Si (silicon), (001) face, 12.2 Å film, hydrogen-capped
functional: PET-OMat-S (machine-learned potential)
surface formation energy with respect to the bulk and H₂ molecules: 0.384 J/m2

3C-silicon carbide (110) surface (F-43m, #216), 7.7 Å film, hydrogen-capped
functional: r2SCAN+D3(BJ)
remark: doubtful: it includes the strain energy of another functional's geometry
surface formation energy with respect to the bulk and H₂ molecules: 0.135 J/m2